When a C atom (in CH3O; bonded to 3 H and O) of reacted SiMe3(OMe) (split into C3H9Si (on O) and CH3O (on Zr)) on bare monoclinic-phase ZrO2 (-111) substrate (coverage 0.75 per nm²) is calculated with r2SCAN+rVV10 (remark: other products may be lower), the minimum C–H bond length is 1.09 Å, the distance from C to its farthest bonded H neighbor is 1.10 Å, the bond distance R(C–O) is 1.41 Å and the Δz above the uppermost heavy atom of the adsorbate-free surface is 1.4 Å. When a C atom (bonded to 3 H and Al; C-Al 1.96 Å) of intact adsorbed AlMe2Cl on β-Si3N4 (10-10) with surface densities of 4.5 nm⁻² for NH2 and 4.5 nm⁻² for NH (coverage 0.76 per nm²) is calculated with r2SCAN+rVV10, the minimum C–H bond length is 1.09 Å, the distance from C to its farthest bonded H neighbor is 1.10 Å and the Δz above the uppermost heavy atom of the adsorbate-free surface is 3.1 Å. When a C atom (in C2H3O2; bonded to 3 H and C) of reacted acetic acid (split into C2H3O2 (on La) and H (on O)) on hydroxylated hexagonal La2O3(0001) surface at a coverage of 10.0 OH nm⁻² (coverage 0.83 per nm²) is calculated with r2SCAN+rVV10 (remark: one of several forms of this termination; the surface is metastable, as it has a lower form; other products may be lower), the minimum C–H bond length is 1.09 Å, the distance from C to its farthest bonded H neighbor is 1.10 Å, the C-C bond distance is 1.51 Å and the Δz above the uppermost heavy atom of the adsorbate-free surface is 2.5 Å. We ran r2SCAN+rVV10 on a C atom (bonded to 3 H and C; one of 2 alike) of intact adsorbed Hf(MeCp)2Me(OMe) on adsorbate-free Mo(110) (coverage 0.65 per nm²) (remark: partly dissociated, with a bond stretched by over 18%; at best metastable, as a reacted form is lower) and found that its minimum C–H bond length is 1.09 Å, its distance from C to its farthest bonded H neighbor is 1.11 Å, its C-C bond distance is 1.48 Å and its Δz above the uppermost heavy atom of the adsorbate-free surface is 3.0 Å. When a C atom (bonded to 3 H and C; one of 2 alike) of intact adsorbed acetone on clean anatase-TiO2(101) slab (coverage 0.86 per nm²) is calculated with r2SCAN+rVV10, the minimum C–H bond length is 1.09 Å, the distance from C to its farthest bonded H neighbor is 1.10 Å, the C-C bond distance is 1.49 Å and the Δz above the uppermost heavy atom of the adsorbate-free surface is 2.7 Å. When a C atom (in C6H18N3Zr; bonded to 3 H and N; one of 6 alike) of the adsorbed product of the step O-H* + Zr(NMe2)4 → O-Zr(NMe2)3* + HNMe2 on chlorinated α-Al2O3(0001), with 5.1 terminal Cl and 5.1 bridging OH per nm² (coverage 0.73 per nm²) is calculated with r2SCAN+rVV10 (remark: the product may have lower forms), the minimum C–H bond length is 1.09 Å, the distance from C to its farthest bonded H neighbor is 1.10 Å, the bond distance R(C–N) is 1.45 Å and the Δz above the uppermost heavy atom of the adsorbate-free surface is 2.3 Å. When a C atom (in C2H6AlO; bonded to 3 H and O) of the adsorbed product of the step O-AlMe2* + N2O → O-AlMe(OMe)* + N2 (earlier: AlMe3 monomer binds at O-H and loses Me as CH4) on (101) surface of α-cristobalite SiO2 with a single-silanol density of 4.9 nm⁻² (coverage 0.61 per nm²) is calculated with r2SCAN+rVV10 (remark: the product may have lower forms), the minimum C–H bond length is 1.09 Å, the distance from C to its farthest bonded H neighbor is 1.10 Å, the bond distance R(C–O) is 1.42 Å and the Δz above the uppermost heavy atom of the adsorbate-free surface is 1.8 Å.